According to r2SCAN, an In atom (neighbours O at 2.08, 2.14, 2.22 and 2.33 Å; H at 1.76 Å; nearest metal Ga at 2.88 Å; 1.76 Å from the defect) at interstitial H (charge -1; as H on metal; nearest metals In at 1.8 Å, In at 2.2 Å, Ga at 3.0 Å, Zn at 3.6 Å and In at 3.7 Å) in a-In–Ga–Zn–O with cation ratio In:Ga:Zn = 3:2:1 (remark: such values missed their lab check, which had only other elements; a learned potential made the glass; usually not the lowest form at this charge; includes a lasting rearrangement of the glass) has a ¹¹⁵In nuclear quadrupole coupling constant (C_Q) of -227 MHz and an EFG tensor asymmetry of 0.89.